Calculated properties

Formula & System & Functional & Remark & Result \\
\hline
clean Si0.75Ge0.25(001)-2×1, strained to the lattice of Si (−1.0%) & reaction Al (adatom) + Si (top layer) → Al (top layer) + Si (adatom) (an adatom's exchange into the top layer), 2.36 nm² cell & HSE06-D3(BJ)//r²SCAN+rVV10 & not checked against measurements; one random arrangement of the alloy & reaction energy 0.24 eV \\
the reaction Ir(CH2CHCH2)* → Ir* + CH2CHCH2* on Al/Ir-terminated IrAl(110) & - & rev-vdW-DF2 & this method puts whole depositions too far uphill & surface reaction energy ΔE, each adsorbate in its own cell 0.56 eV \\
dissociation step *Mo(CO)(NO) → *Mo(CO) + *NO on the (111) facet of Mo & - & RPBE//rev-vdW-DF2 & this method puts whole depositions too far uphill & surface reaction energy ΔE, each adsorbate in its own cell 0.36 eV \\
otherwise H-passivated Si(110) surface & reaction AlCl3(g) → AlCl2* + Cl* (dissociative adsorption) at two bonded surface atoms (bare Si and bare Si), slab model with a 1.25 nm² lateral cell & HSE06-D3(BJ)//r²SCAN+rVV10 with a ωB97M-V cluster correction & not checked against measurements & ΔE$_{rxn}$ from the separated reactants to the product -2.20 eV \\
step in which adsorbed CH$_{2}$CHCCH and adsorbed O react to give adsorbed CHCHCCH and adsorbed OH on Ru(10$\bar{1}$5) & - & r²SCAN+rVV10//rev-vdW-DF2 & not checked against measurements & surface reaction energy ΔE, each adsorbate in its own cell 0.13 eV \\
the reaction SiH3CH3* → SiH2CH3* + H* on Si-terminated C49-TiSi2(021) (axes a < c < b) & - & optB88-vdW//rev-vdW-DF2 & not checked against measurements & surface reaction energy ΔE, each adsorbate in its own cell -1.06 eV \\
hydrogenated a-SiCN containing 39 atom % H (Si$_{36}$N$_{22}$C$_{28}$H$_{54}$ supercell) & reaction Si-C + NH3 → Si-NH2 + H-C of one molecule with one Si-C bond, attack on Si bonded to 1 N and 3 C, cleaving one 1.96 Å bond to C that carries 1 H and 3 Si, at 102°, 111° and 121° to that bond, site chosen for low TS energy & r²SCAN+rVV10 & this method missed its lab check on reaction energies; the glass is a bond-switching model & product-state energy with the free molecule plus empty glass as the zero of energy (negative = more stable) -0.86 eV \\
*Mo(HCl)(NH$_{2}$) → *Mo(NH$_{2}$) + *HCl on β-Mo$_{2}$N(001) (Mo/N-terminated) & - & rev-vdW-DF2 & this method puts whole depositions too far uphill & surface reaction energy ΔE, each adsorbate in its own cell 0.06 eV \\